Simulation summary

DFT-r2SCAN predicts that Au4 Ba1 Pt1 (space group #65) (at a pressure of 2 GPa) has a longest center-to-vertex distance in the Au coordination polyhedron of 3.383 Å and a volumetric strain of -1.861 %.